Calculated properties

optB86b-vdW predicts that a neutral palladium-on-platinum antisite defect (Pd<sub>Pt</sub>) (site 3 of 5) in PdPt<sub>14</sub>W in P4/mmm (32-site supercell) has a density of states N(E) averaged over approximately E<sub>F</sub> ± 0.4 eV of 1.233 states/eV per atom. PBEsol predicts that Pd6AlSn2 in P-62m has a density of states N(E) averaged over approximately E<sub>F</sub> ± 0.4 eV of 0.328 states/eV per atom. WC predicts that a neutral Ag vacancy (site 1 of 3) in Ag6Zn6Sn in C2/m (26-atom cell) has a density of states N(E) averaged over approximately E<sub>F</sub> ± 0.4 eV of 0.298 states/eV per atom. HSE06 predicts that In<sub>3</sub>Ag<sub>3</sub>Ni<sub>4</sub> in P-3m1 has a density of states N(E) averaged over approximately E<sub>F</sub> ± 0.4 eV of 0.386 states/eV per atom.